{"compound": "α-cristobalite SiO2(101) with 4.9 single silanols per nm²", "system": "reaction La-O-H* + ZrCl4 → La-O-ZrCl3* + HCl (next cycle's ligand exchange; following O-H* + LaCp3 → O-La(C5H5)2* + CpH and then O-La(C5H5)2* + H2O → O-La(C5H5)(OH)* + CpH and then O-La(C5H5)(OH)* + H2O → O-La(OH)2* + CpH; the grafted La is bonded to two O and two OH of the surface), 1.63 nm² cell", "method": "r2SCAN+rVV10", "remark": "the starting surface has a lower form", "d(Zr–O) of the new bond in the product [Å]": 1.83}